At the HSE06 level, Li<sub>6</sub>Cu<sub>4</sub>Be<sub>5</sub>TiSn<sub>4</sub>S<sub>20</sub> in I-4, tetragonal shows a formation energy of -0.94 eV atom⁻¹.
According to r2SCAN, gallium(II) oxide(111) in Pbca, orthorhombic has a surface energy per unit area of 1.16 J/m^2.
According to r2SCAN, Ga26KNbO5Ti9 in I4mm has an atomic volume of 14.8 A^3/atom.
At the r2SCAN level, K3Nb3O6(BO3)2 in Pmc21 shows a theoretical density of 3.82 g/cm³, a decomposition energy (negative if stable) of -10 meV/atom and an E<sub>coh</sub> per atom of 6.16 eV atom⁻¹.
According to r2SCAN, BaZrN2 in Pna21 has a magnetic moment of 0.00 μB/atom.
According to r2SCAN, nickel diphosphide in Pnma, orthorhombic has a calculated band gap of 0.00 eV. Experiment gives NiP2 (monoclinic, C2/c) a band gap of 0.5 eV (polycrystal, thermal gap extrapolated to 0 K, resistivity vs temperature).
According to r2SCAN, chromium(III) vanadate in Cmmm, orthorhombic has a formation energy of -2.43 eV atom⁻¹.
According to r2SCAN, behierite (tantalum orthoborate) has a B<sub>0</sub> of 299 GPa.
According to r2SCAN, the (0001) surface of Ta2GaC MAX phase in P63/mmc has a H<sub>2</sub>O adsorption energy ΔE<sub>ads</sub> in the molecular state from r2SCAN of -0.77 eV.
At the r2SCAN level, La<sub>3</sub>AlN(10-11) in P6<sub>3</sub>/mmc, hexagonal shows a work function φ of 2.93 eV.
At the r2SCAN level, Zr<sub>2</sub>TiSi<sub>2</sub>(301) in P4/mbm, tetragonal shows a surface energy per unit area of 2.13 J/m^2.
At the r2SCAN level, Ag<sub>7</sub>CdIn<sub>4</sub> in C2/m, monoclinic shows a shear modulus G of 25 GPa and a modulus of elasticity of 67 GPa.
At the r2SCAN level, Ni<sub>3</sub>Al<sub>4</sub>O<sub>9</sub> in Cm, monoclinic shows a site magnetic moment (max.) of 1.62 μB, a magnetisation μ<sub>0M</sub> of 0.00 T and an E(lowest non-FM order) − E(FM) of -88 meV per magnetic atom.
According to r²SCAN+rVV10, MgB<sub>2</sub>S<sub>4</sub> in P4<sub>2</sub>/m, tetragonal has a magnetic moment of 0.00 μB/atom.
According to HSE06, PbGa<sub>8</sub>Ti<sub>7</sub>O<sub>28</sub> in P1, triclinic has a calculated band gap of 3.36 eV.
According to r2SCAN, Pb<sub>2</sub>RuO<sub>6</sub> in P4<sub>2</sub>/mnm, tetragonal has a magnetic moment of 0.00 μB/atom.